With PET-MAD-S 1.6 (machine-learned potential), we obtain for AuLiZr2 (P4/mmm) (remark: doubtful: it relaxed to a cell whose proportions differ from the given one's by over 8%) a compression modulus of 109 GPa.
Calculations on Fe2MgSiP (I4mm) with SevenNet-l3i5 (machine-learned potential) yield a compression modulus of 158 GPa.
With GGA-PBEsol, we obtain for Mo3V4Ta (P4/mmm) a compression modulus of 230 GPa.
Calculations on Co2CrSe4 (P-42m) with rVV10 yield a compression modulus of 31 GPa.
Calculations on LiYAl4 (P-3m1) with PET-OMat-S (machine-learned potential) yield a compression modulus of 64 GPa.
Calculations on ZnRu2V (P4/mmm) with GGA-PBEsol yield a compression modulus of 243 GPa.
Calculations on CdCu2SiSTe3 (Cm) with GGA-PBEsol yield a compression modulus of 62 GPa.
With MACE-MPA-0 (machine-learned potential), we obtain for AlNi2Sc (P63/mmc) a compression modulus of 116 GPa.
Calculations on YAlN2 (P2/m) with GGA-PBEsol yield a compression modulus of 181 GPa.
With PET-OMAD-S (machine-learned potential), we obtain for Al2SSe2 (Cm) a compression modulus of 30 GPa.
Calculations on Al2InNi3 (P4/mmm) with PET-OMat-S (machine-learned potential) yield a compression modulus of 138 GPa.
With rVV10, we obtain for PtBr2ClI (C2/m) a compression modulus of 29 GPa.